Au5In2Pd [Pbam] was studied in BEEF-vdW, where its density of states within about 0.4 eV of the Fermi level equals 0.351 states/eV per atom.

Al substituting for Pt in BaPt [P63/mmc] (6.25% Al) was studied in revPBE0 (remark: doubtful: the k-mesh, or the interpolation on it, may be too coarse), where its theoretical widest gap near the Fermi level equals 0.497 eV, its theoretical gap between filled and empty levels equals 0.497 eV, its net spin moment of the cell equals 1 μB and its largest spin moment on one atom equals 0.094 μB.

A (100)-oriented surface of CaGePRh2 [I4mm] (8.0 Å film) was studied in rVV10, where its density of states within about 0.2 eV of the Fermi level equals 0.622 states/eV per atom.

A neutral Va_O center in Cl3MoO [C2] (30-atom cell) was studied in LDA (remark: doubtful: the moment doesn't fit the electron count, so bands are partly filled on this k-mesh), where its net spin moment of the cell equals 7.728 μB and its largest spin moment on one atom equals 1.395 μB.

Within MACE-MPA-0 (machine-learned potential), a neutral Pt vacancy (site 5 of 5) in TiFePt14 [P4/mmm] (32-atom cell, from the pure elements) is found to have a formation energy of 1.40 eV.

Cu5Ga7Sc [Cm] was studied in r²SCAN, where its density of states within about 0.4 eV of the Fermi level equals 0.246 states/eV per atom.

Within sX-LDA, the (100) surface of CsAg3Se2 [C2/m] (7.6 Å film) is found to have an ionization energy of 4.26 eV.

AlFe6Ir [C2/m] was studied in GGA-PBEsol, where its theoretical band gap equals 0.00 eV.

Within PET-OMat-S (machine-learned potential), a (001)-oriented surface of Ag2Pt [P2/m] (12.3 Å film) is found to have a surface energy of 1.04 J/m².

Within rVV10, Ca2I6Pb [P-31m] is found to have a volume of 41.0 Å³ per atom.

Within HSE, a (001)-oriented surface of AgMg2Sr [Cmcm] (12.6 Å film) is found to have a density of states within about 0.2 eV of the Fermi level of 0.460 states/eV per atom.

An I_Se center in Hg4SSe2Te [Pmm2] (1 in 8) was studied in HSE (remark: doubtful: it includes the strain energy of another functional's geometry), where its substitution energy equals 0.30 eV.

GaIn3Se4 [Pm] was studied in r²SCAN+D3(BJ), where its volume equals 28.2 Å³ per atom.

A neutral Va_O center (site 1 of 2) in AgAuK2O4 [Amm2] (32-atom cell) was studied in HSE, where its theoretical widest gap near the Fermi level equals 1.973 eV and its theoretical gap between filled and empty levels equals 1.973 eV.

A (100)-oriented surface of CdSe4TeZn4 [I-4m2] (8.2 Å film) was studied in PBEsol+D3(BJ), where its electron affinity equals 3.72 eV.

Within r²SCAN, a neutral Va_O center (site 2 of 3) in Li2MnO6Te [C2] (30-atom cell) (remark: doubtful: a reported test of magnetic order or of stability may not show what is said of it) is found to have a largest shift of a host atom of 1.546 Å.